Calculated properties

Formula	System	Method	Remark	Result
amorphous SiO₂ with a surface OH concentration of 4.1 × 10¹⁴ cm⁻²	etch step (*O)SiCl3 + HCl(g) → *OH + SiCl4(g) (HCl breaking the last Si-O back bond; once the site has reacted with 2 HCl), site: Si, initial bonds: O 1.61 Å, Cl 2.01 Å, Cl 2.03 Å, Cl 2.04 Å, bond broken: 1.61 Å, cell area: 1.45 nm²	HSE06-D3(BJ)//r2SCAN+rVV10	one patch of a glass that a learned potential made; one site of one small amorphous model; the surface is metastable, as it has a lower form	calculated gap of the thin slab with its surface states (before the step) 7.50 eV; highest occupied level of the slab (before the step, relative to vacuum) -9.00 eV; lowest unoccupied level of the slab (before the step, relative to vacuum) -1.50 eV; calculated gap of the thin slab with its surface states (after the step, with any gaseous product gone) 7.56 eV; highest occupied level of the slab (after the step, with any gaseous product gone, relative to vacuum) -8.95 eV; lowest unoccupied level of the slab (after the step, with any gaseous product gone, relative to vacuum) -1.39 eV
α-Al₂O₃(0001) hydroxylated to 15.3 bridging OH/nm²	reaction O-H* + In(acac)3 → O-In(acac)2* + Hacac (first ligand exchange), slab area 1.37 nm² per cell	HSE06-D3(BJ)//r2SCAN+rVV10	-	calculated gap of the thin slab with its surface states (before the step) 5.60 eV; highest occupied level of the slab (before the step, relative to vacuum) -6.36 eV; lowest unoccupied level of the slab (before the step, relative to vacuum) -0.76 eV; calculated gap of the thin slab with its surface states (after the step, with any gaseous product gone) 4.34 eV; highest occupied level of the slab (after the step, with any gaseous product gone, relative to vacuum) -6.01 eV; lowest unoccupied level of the slab (after the step, with any gaseous product gone, relative to vacuum) -1.67 eV
Ge(111), with one H on each top Ge atom	etch step F2(g) → F (on a further Ge) + F (on the site's own Ge), with the surface's Ge-Ge and Ge-Ge (the named bond) parted, and Ge-H formed (the first reaction of F2 near the Ge-Ge back bond of (*Ge)3GeH), 1.25 nm² cell	HSE06-D3(BJ)//r2SCAN+rVV10	its k-points omit Γ, so the gap may be too wide	calculated gap of the thin slab with its surface states (before the step) 1.82 eV; highest occupied level of the slab (before the step, relative to vacuum) -4.86 eV; lowest unoccupied level of the slab (before the step, relative to vacuum) -3.04 eV; calculated gap of the thin slab with its surface states (with the products adsorbed) 1.31 eV
GaN(10-10), with one NH2 on each top Ga and one H on each top N	etch step *NH + HF(g) → F (held as an anion, near the surface but with no covalent bond to it) + *NH-H (HF splitting its H-F bond), 0.99 nm² cell	HSE06-D3(BJ)//r2SCAN+rVV10	-	calculated gap of the thin slab with its surface states (before the step) 3.57 eV; highest occupied level of the slab (before the step, relative to vacuum) -5.74 eV; lowest unoccupied level of the slab (before the step, relative to vacuum) -2.17 eV
Si(100)-2×1 with the dangling bond of every dimer atom saturated by one H	etch step (*Si)2(*SiH)SnH + H2O2(g) → (*Si)2SnH(OH) + *SiH(OH) (H2O2 breaking the Sn-Si dimer bond; Sn in place of the reacting Si atom), supercell cross-section 1.18 nm²	HSE06-D3(BJ)//r2SCAN+rVV10	its k-points omit Γ, so the gap may be too wide	calculated gap of the thin slab with its surface states (before the step) 2.08 eV; highest occupied level of the slab (before the step, relative to vacuum) -5.39 eV; lowest unoccupied level of the slab (before the step, relative to vacuum) -3.31 eV; calculated gap of the thin slab with its surface states (at the transition state) 0.88 eV; calculated gap of the thin slab with its surface states (with the products adsorbed) 2.11 eV
4H-SiC(0001) with a monolayer of H (one on each outermost Si atom)	etch step (*C)SiF3 + HF(g) → *CH + SiF4(g) (HF breaking the last Si-C back bond; once the site has reacted with 2 HF), supercell cross-section 0.98 nm²	HSE06-D3(BJ)//r2SCAN+rVV10	on the hexagonally stacked one of this polytype's two terraces; other bonds change too; the saddle covers only a later part of the step	calculated gap of the thin slab with its surface states (at the transition state) 2.23 eV
dimerized Si₀.₅Ge₀.₅(100)-(2×1) with all dimer atoms singly capped by chlorine	etch step (*Ge)(*Si)(*SiCl)GeCl + Cl2(g) → (*Ge)(*Si)GeCl2 + *SiCl2 (Cl2 breaking the Ge-Si dimer bond), reacting Ge with initial Ge–Cl 2.16 Å, Ge–Si 2.41 and 2.47 Å and Ge–Ge 2.44 Å, 2.47 Å bond cleaved, 1.22 nm² supercell	HSE06-D3(BJ)//r2SCAN+rVV10	a state is metallic, and so sensitive to the k-mesh; its electronic state is in doubt; its k-points omit Γ, so the gap may be too wide; one random arrangement of the alloy	calculated gap of the thin slab with its surface states (at the transition state) 0.00 eV
β-Si3N4(0001) with 6.0 NH2 and 6.0 NH per nm²	reaction N-H* + N-Ta(NMe2)4* → (N)2Ta(NMe2)3* + HNMe2 (later ligand exchange; following N-H* + Ta(NMe2)5 → N-Ta(NMe2)4* + HNMe2; the grafted Ta is bonded to one NH of the surface), 1.50 nm² cell	HSE06-D3(BJ)//r2SCAN+rVV10	-	calculated gap of the thin slab with its surface states (before the step) 4.13 eV; highest occupied level of the slab (before the step, relative to vacuum) -4.94 eV; lowest unoccupied level of the slab (before the step, relative to vacuum) -0.81 eV; calculated gap of the thin slab with its surface states (at the transition state) 3.92 eV
bare (101̄0) surface of wurtzite ZnO	etch step F2(g) → 2 F (each on 2 Zn) (F2 breaking its F-F bond), supercell cross-section 1.34 nm²	HSE06-D3(BJ)//r2SCAN+rVV10	its electronic state is in doubt	calculated gap of the thin slab with its surface states (with the products adsorbed) 0.15 eV
a-Si₂N₂O with coverages of 1.7 nm⁻² for NH₂, 3.4 nm⁻² for OH and 3.4 nm⁻² for NH	etch step (*NH)(*O)Si(OH)2 + H2O(g) → (*O)Si(OH)3 + *NH2 (H2O breaking the Si-N back bond; once the site has reacted with 1 H2O), reaction site: Si, initial bonds to O: 1.62, 1.63 and 1.66 Å, to N: 1.71 Å, bond broken: 1.71 Å, cell area: 1.18 nm²	HSE06-D3(BJ)//r2SCAN+rVV10	one patch of a glass that a learned potential made; one site of one small amorphous model; the surface is metastable, as it has a lower form	calculated gap of the thin slab with its surface states (before the step) 5.05 eV; highest occupied level of the slab (before the step, relative to vacuum) -5.99 eV; lowest unoccupied level of the slab (before the step, relative to vacuum) -0.94 eV
otherwise adsorbate-free GaP(001)-2×4 with cation–anion mixed dimers	reaction AsH3(g) + Cl* → AsH2* + HCl(g) (exchange with a surface group; the molecule's H atom bonds to the surface group's Cl atom, and the rest of the molecule stays on the surface) at a surface Ga atom, an adjacent P capped with H, A_cell = 2.36 nm²	HSE06-D3(BJ)//r2SCAN+rVV10	its k-points omit Γ, so the gap may be too wide	calculated gap of the thin slab with its surface states (before the step) 1.93 eV; highest occupied level of the slab (before the step, relative to vacuum) -5.40 eV; lowest unoccupied level of the slab (before the step, relative to vacuum) -3.47 eV; calculated gap of the thin slab with its surface states (after the step, with any gaseous product gone) 1.92 eV; highest occupied level of the slab (after the step, with any gaseous product gone, relative to vacuum) -5.20 eV; lowest unoccupied level of the slab (after the step, with any gaseous product gone, relative to vacuum) -3.28 eV
bare monoclinic HfO₂(1̄11)	reaction Si2Cl6 → SiCl3* + SiCl3* (dissociative adsorption; SiCl3 = trichlorosilyl), slab area 1.31 nm² per cell	HSE06-D3(BJ)//r2SCAN+rVV10	-	calculated gap of the thin slab with its surface states (before the step) 5.62 eV; highest occupied level of the slab (before the step, relative to vacuum) -7.55 eV; lowest unoccupied level of the slab (before the step, relative to vacuum) -1.94 eV; calculated gap of the thin slab with its surface states (after the step, with any gaseous product gone) 1.15 eV; highest occupied level of the slab (after the step, with any gaseous product gone, relative to vacuum) -3.19 eV; lowest unoccupied level of the slab (after the step, with any gaseous product gone, relative to vacuum) -2.04 eV